Simulation summary

Fe8O9 (space group P-1); r2SCAN+U; density: 5.47 g/cm^3; energy relative to competing phases: 46 meV atom⁻¹
zircon-type hafnium orthosilicate; DD-RSH-CAM with spin-orbit coupling; calculated energy gap: 8.95 eV [experiment: HfSiO4 (amorphous): band gap = 6.0 eV]
ordered AgGaSe0.5S1.5 (space group C2); self-consistent phonons (a learned potential corrected by r2SCAN, on DFT's structure as the potential relaxed it when warm); dynamical stabilization temperature (SCPH, r2SCAN-corrected potential): 0.0 K; degree of anharmonicity σ at room temperature from SCPH with a machine-learned potential corrected to r2SCAN, neglecting zero-point vibrations: 0.27; static frequency of the softest cell-doubling mode at room temperature (SCPH, r2SCAN-corrected potential): 29 cm-1; static ω(Γ) of the lowest optical branch at room temperature (SCPH, ML potential corrected to r2SCAN): 26 cm-1; lowest optical ω_static(Γ), if polar (SCPH, 300 K, r2SCAN-corrected MLP): 26 cm-1; lowest static mode wavenumber in the superlattice at room temperature from SCPH using an r2SCAN-corrected machine-learned force field: 23 cm-1
LaIr2B2 (space group Fddd); Eliashberg theory (on r2SCAN's linear response, with PBEsol's spin-orbit correction); r2SCAN superconducting coherence length in the clean limit, including any spin-orbit correction: 184 nm; λ⟨ω²⟩ (r2SCAN, with any SOC correction): 440 meV²; ω_log: 14.7 meV
ordered Mg0.25Zn0.75S (space group P-43m); r2SCAN; density: 3.57 g/cm^3; energy relative to competing phases: 18 meV atom⁻¹; atomization energy per atom: 3.37 eV atom⁻¹
ordered YSe0.75S0.25 (space group I4/mmm); r2SCAN; spin polarization P of the electric current (P < 0 for minority spin): 0.00 %; minimum directional plasma frequency: 4.50 eV; intraband plasma frequency maximised over crystal directions: 6.19 eV; electron mean free path–resistivity product λρ_0: 12.6 10⁻¹⁶ Ω m²; resistivity–mean free path product along the most favorable axis: 11.0 10⁻¹⁶ Ω m²; ρ0λ along the worst transport axis: 17.7 10⁻¹⁶ Ω m²
Ca2PbO4 (space group Pbam); r2SCAN+rVV10; formation energy: -2.43 eV atom⁻¹
tetraindium triselenide (space group Pnnm), temperature: 300, bands: hse06, carriers: holes, doping: 19; r2SCAN's bands fitted to HSE06's (with spin-orbit coupling); HSE06+SOC band gap of the bands used: 0.59 eV
CdI2-type platinum diselenide; Boltzmann equation in r2SCAN+rVV10 (remark: relaxed again to a c axis 11% longer than its try's); fractional contribution of intermode tunnelling to κph at room temperature from the phonon Boltzmann equation in r2SCAN: 0.27 %; mean ratio of phonon line width to phonon frequency at room temperature (DFT-BTE, r2SCAN): 0.31 %
YZrN2 (space group R-3m); r2SCAN+rVV10; mean atomic volume: 13.1 Å³ per atom
pseudolyonsite (copper(II) orthovanadate); r2SCAN+U (remark: without scattering by spins); BTE-calculated LTC along the a axis at room temperature using r2SCAN+U: 6.82 W/(m K); lattice contribution to the thermal conductivity along b at room temperature (Peierls–Boltzmann equation, r2SCAN with a Hubbard U correction): 7.42 W/(m K); lattice thermal conductivity along the c axis at room temperature (BTE, r2SCAN+U): 4.23 W/(m K); largest principal value of the r2SCAN+U BTE lattice thermal conductivity tensor at room temperature: 7.42 W/(m K); directionally averaged isotopically pure lattice thermal conductivity κ_lat at room temperature from the Boltzmann transport equation with r²SCAN+U: 5.73 W/(m K)
ZrMnIr (space group Imma); r2SCAN; net spin moment: 0.00 μB/atom
ordered CdTe0.75Se0.25 (space group Pmm2); HSEsol; formation energy: -0.58 eV atom⁻¹
calcite-type gallium borate; HSE06, with r2SCAN's spin-orbit correction; calculated bandgap of the photodiode absorber: 6.25 eV
Tm3Au3Sb4 (space group I-43d); HSE06; density: 11.19 g/cm^3; energy relative to competing phases: -57 meV atom⁻¹
(110)-oriented Rb2NiO2 surface (space group I4/mmm); r2SCAN+U; ionisation energy: 4.41 eV